First-principles data

r2SCAN run on gallium arsenide (GaAs) [F-43m, cubic], As vacancy at the As-type core of the Frank partial of vacancy character, b = 1/3⟨111⟩, line direction ⟨110⟩, stacking fault on (111), lowest-energy core structure found, one defect per 16.0 Å of dislocation line (remark: not checked against measurements; includes the potential of a charged line, which depends on the cell) finished: +1/0 charge-state transition energy at the dislocation core, referenced to the bulk valence band edge = 0.48 eV, 0/-1 charge-state transition energy at the dislocation core, referenced to the bulk valence band edge = 0.71 eV